At the PBEsol level, the (110) surface of Co [Fm-3m] (20.0 Å film) (remark: doubtful: it includes the strain energy of another functional's geometry) shows a surface formation energy of 2.79 J/m^2. When Co (Fm-3m) is measured, the mean surface energy is 2.282 J/m² (high temperature, near melting point).

According to LDA, a (001)-oriented surface of manganese [#225] (d_slab = 13.8 Å) (remark: doubtful: it includes the strain energy of another functional's geometry) has a surface formation energy of 3.94 J/m^2.

According to EAM (force field), a (110)-oriented surface of L10 titanium aluminide (d_slab = 8.0 Å) has a surface formation energy of 1.18 J/m^2.

According to r²SCAN, a (0001)-oriented surface of A-type gadolinium oxide (d_slab = 11.7 Å) (remark: doubtful: it includes the strain energy of another functional's geometry) has a surface formation energy of 0.88 J/m^2.